Calculated properties

Crystal & Space group & Theory & Remark & Formation energy per atom [eV per atom] & measured \\
\hline
SrTlB2O6 & R-3 & OFR2 & - & -1.99 & - \\
Ti2NiGa & P4/mmm, No. 123 & DFT-HSE06 & - & -0.36 & - \\
Y5Sc3O4 & C2, No. 5 & DFT-HSE06 & - & -1.95 & - \\
CoIn2SnBi & P3m1 & DFT-PBEsol & - & 0.14 & - \\
Cd4Bi & P-3m1, No. 164 & PET-OMat-S (machine-learned potential) & - & 0.06 & - \\
IrPtCu2Al4 & P3m1, No. 156 & optB88-vdW & doubtful: it includes the strain energy of another functional's geometry & -0.60 & - \\
Rh3Pd2PtO6 & C2/m, No. 12 & DFT-PBEsol & - & -0.59 & - \\
Mg6CuZn & I4/mmm, No. 139 & PET-OMat-S (machine-learned potential) & - & -0.04 & - \\
In4GaAs2Bi3 & R3m, No. 160 & DFT (LDA) & - & -0.04 & - \\
Li5Pd & P-62m, No. 189 & RPA@r²SCAN & - & -0.16 & - \\
HfSn2 & I4/mcm, No. 140 & DFT-PBEsol & - & -0.21 & - \\
Ba2ScTaO6 & P4/mmm & DFT-HSE06 & - & -3.30 & - \\
Be2LiGaSe4 & I-42m & DFT-PBEsol & - & -0.81 & - \\
Hf2TiMnAl3 & P6mm & DFT-HSE06 & doubtful: it includes the strain energy of another functional's geometry & -0.32 & - \\
LuLaC2 & R-3m, No. 166 & DFT-PBEsol & - & 0.19 & - \\
GeTe & R-3m & DFT-HSE06 & doubtful: it includes the strain energy of another functional's geometry & -0.05 & GeTe (R3m): formation enthalpy = -7.8 kcal/mol (298 K) \\
In2Ga3P2Sb3 & R3m, No. 160 & PET-OMAD-S (machine-learned potential) & - & -0.12 & - \\
Fr2MgZnI6 & P-3m1 & DFT-PBEsol & - & -1.26 & - \\
Hf2CrPd & Fm-3m, No. 225 & DFT-PBEsol & - & -0.22 & - \\
LiSeO3F & C2/m & MS-B86bl & doubtful: it includes the strain energy of another functional's geometry & -1.15 & - \\
Zn3Al2Se6 & R3 & SevenNet-0 (machine-learned potential) & - & -0.78 & - \\
Hf2TiAl & P4/mmm, No. 123 & SCAN & - & -0.26 & - \\
Rb2AcBiS4 & P2/m, No. 10 & MACE-MPA-0 (machine-learned potential) & - & -1.34 & - \\
Zn2TiO4 & Pbam & LAK & doubtful: it includes the strain energy of another functional's geometry & -2.43 & Zn2TiO4 (Fd-3m): formation enthalpy = -2.4426 eV/atom (298 K) \\
MgCd4Te5 & I-4m2, No. 119 & PET-OMAD-S (machine-learned potential) & - & -0.47 & - \\
HfV3S3Se5 & P3m1, No. 156 & rVV10 & - & -0.90 & - \\
RhPt2Cu & Pmmm & DFT-PBEsol & - & -0.05 & - \\
Zr2ZnAl & Cmmm, No. 65 & MS-PBEl & - & -0.38 & - \\
ZnWF6 & P312, No. 149 & r²SCAN+rVV10 & doubtful: a missing or small moment may come from starting with too little spin, or none & -2.45 & - \\
Li2CaOS & P4/mmm, No. 123 & DFT-PBEsol & - & -1.98 & - \\
Ta6CN5 & R32, No. 155 & r²SCAN+rVV10 & - & -1.25 & - \\
CdHg2In3Sb3Te3 & Cm, No. 8 & MACE-MPA-0 (machine-learned potential) & - & -0.20 & - \\